Calculated properties

a (110)-oriented CuAlTeSe surface in #9 was studied in r2SCAN meta-GGA, where its surface energy γ equals 0.4 J/m². Within r²SCAN+U, NiTcSb2O6 in #15 is found to have a B0 of 89 GPa.